Calculated properties

hydroxylated monoclinic ZrO2(-111), with 4.5 bridging OH per nm², H2O adsorbed on a full inhibitor layer of bis(dimethylamino)dimethylsilane (bound by SiMe2(NMe2)2 + H* → SiC4H12N* + C2H7N; 2.3 per nm²), 1.33 nm² cell by rev-vdW-DF2//r2SCAN+rVV10 (remark: r2SCAN+rVV10 missed its lab check on layers' densities and losses) → molecular ΔE_ads (negative for binding) -0.89 eV